Simulation summary

Task: estimate the DFT (PBE) result for Mg3SSe2 [Imm2].
Answer: wavenumber of the lowest-lying optical phonon at the Brillouin zone centre (negative if imaginary) 73.69 cm^-1, ε_∞ (isotropic average) 4.451 and static refractive index n(0) averaged over directions 2.110

Task: estimate the DFT (PBE) result for Ti₅C₂N₃ [I4/mmm, No. 139] (with the lattice vectors of Hf₅C₂N₃).
Answer: theoretical E_gap 0.00 eV